DFT results

According to RPBE ΔSCF on r²SCAN+rVV10 geometries, a surface Rh atom (bonded to 9 Rh, and to W of the adsorbate; level with the adsorbate-free surface's top heavy atom) beside reacted W(CO)6 (split into C4O4W (on Rh) and 2 × CO (on Rh)) on pristine rhodium (111) substrate (1.01 nm⁻² coverage) (remark: its lab check passed, but had no case like this; other products may be lower) has a binding energy of the Rh 3d5/2 photoemission line (zero at the Fermi level, calibrated using one measured line) of 307.11 eV and a ΔE_B(Rh 3d5/2) relative to the substrate line of -0.11 eV.